Q: What does r2SCAN+rVV10//rev-vdW-DF2 give for the reaction N2H4* → 2 NH2* on Ru(0001) precovered with 0.6 cymene per nm² (1.59 nm² cell, cymene: p-cymene) (remark: the same calculation in rev-vdW-DF2 missed its lab check on clean surfaces' barriers; the clean surface's cell may differ in width)?
A: The energy of the transition state less that on the clean surface, both relative to the gas is 0.28 eV.

Q: What does RPBE//rev-vdW-DF2 give for the reaction Mo(PhEt)2* → Mo(cyclo[C(CHCH3)CHCHCHCHCH])(PhEt)* + H* on Mo(110) precovered with 0.6 PhEt per nm² (1.75 nm² cell, PhEt: ethylbenzene)?
A: The energy of the transition state less that on the clean surface, both relative to the gas is 0.25 eV.